- YCu₃Ge [No. 99]: r²SCAN resistivity from phonons at 300 K (in the basal plane) 22.24 μΩ cm, resistivity from phonons at 300 K (along c) 16.14 μΩ cm, electron-phonon coupling constant λ 0.530, electrons' mean free path at 300 K 5.964 nm
- CaLuZn [I4mm]: r²SCAN resistivity from phonons at 300 K (in the basal plane) 35.80 μΩ cm, resistivity from phonons at 300 K (along c) 30.36 μΩ cm, electron-phonon coupling constant λ 0.307, electrons' mean free path at 300 K 5.608 nm
- YCo₂Ge₂ [No. 139]: r²SCAN resistivity from phonons at 300 K (in the basal plane) 22.53 μΩ cm, resistivity from phonons at 300 K (along c) 9.237 μΩ cm, electron-phonon coupling constant λ 0.183, electrons' mean free path at 300 K 10.75 nm
- Ti₂Nb₃ [No. 166]: r²SCAN (remark: doubtful) resistivity from phonons at 300 K (in the basal plane) 64.01 μΩ cm, resistivity from phonons at 300 K (along c) 77.24 μΩ cm, electron-phonon coupling constant λ 1.308, electrons' mean free path at 300 K 1.372 nm
- RuNi2Cu [P-6m2]: r²SCAN resistivity from phonons at 300 K (in the basal plane) 10.04 μΩ cm, resistivity from phonons at 300 K (along c) 9.348 μΩ cm, electron-phonon coupling constant λ 0.298, electrons' mean free path at 300 K 7.416 nm
- MgHfZn [I4mm]: r²SCAN resistivity from phonons at 300 K (in the basal plane) 16.72 μΩ cm, resistivity from phonons at 300 K (along c) 55.69 μΩ cm, electron-phonon coupling constant λ 0.353, electrons' mean free path at 300 K 6.534 nm
- Ba₂CuN₂ [No. 139]: PBEsol resistivity from phonons at 300 K (in the basal plane) 28.96 μΩ cm, resistivity from phonons at 300 K (along c) 3962 μΩ cm, electron-phonon coupling constant λ 0.315, electrons' mean free path at 300 K 4.822 nm
- Ca₂Pd₃Ge [No. 166]: PBEsol resistivity from phonons at 300 K (in the basal plane) 17.88 μΩ cm, resistivity from phonons at 300 K (along c) 7.940 μΩ cm, electron-phonon coupling constant λ 0.192, electrons' mean free path at 300 K 16.16 nm
- HfNi₂Si₂ [No. 139], +1% uniaxial strain along [001]: PBEsol resistivity from phonons at 300 K (in the basal plane) 15.31 μΩ cm, resistivity from phonons at 300 K (along c) 8.379 μΩ cm, electron-phonon coupling constant λ 0.281, electrons' mean free path at 300 K 8.874 nm
- niobium gallium carbide [No. 166]: r²SCAN resistivity from phonons at 300 K (in the basal plane) 32.71 μΩ cm, resistivity from phonons at 300 K (along c) 34.89 μΩ cm, electron-phonon coupling constant λ 0.786, electrons' mean free path at 300 K 4.124 nm
- Nb4B2SnSb [P-6m2], on the lattice of Nb4B2SnAs: PBEsol resistivity from phonons at 300 K (in the basal plane) 19.99 μΩ cm, resistivity from phonons at 300 K (along c) 16.11 μΩ cm, electron-phonon coupling constant λ 0.207, electrons' mean free path at 300 K 14.11 nm
- Sc2SiTe [R3m], on the lattice of Sc2GeTe: PBEsol resistivity from phonons at 300 K (in the basal plane) 34.20 μΩ cm, resistivity from phonons at 300 K (along c) 29.14 μΩ cm, electron-phonon coupling constant λ 0.188, electrons' mean free path at 300 K 11.60 nm